{"formula": "interstitial H near the interface of amorphous Al2O3 on bixbyite In2O3(001)", "case": "4.9 Å into the amorphous Al2O3 from interface 2, bonded to 1 O at charge +1, bonded to 2 Al at charge -1", "xc": "r²SCAN", "remark": "one site in one model; one charge is only metastable; the same calculation in HSE06 missed its lab check", "thermodynamic charge transition level ε(+1/0) above the valence-band maximum of bixbyite In2O3 [eV]": 4.45}